When baria (BaO) (P-6m2) is calculated with r²SCAN+rVV10, the net magnetization is 0.00 μB/atom.

We ran PBE0 on calcium fluosilicate (CaSiF₆) (R-3) and found that its net magnetization is 0.00 μB/atom.

When CuNi₇Ge₂Si₂ (Pm) is calculated with r2SCAN meta-GGA, the net magnetization is 0.00 μB/atom.

When LiCuAl2S4 (Pmn21) is calculated with r2SCAN meta-GGA, the net magnetization is 0.00 μB/atom.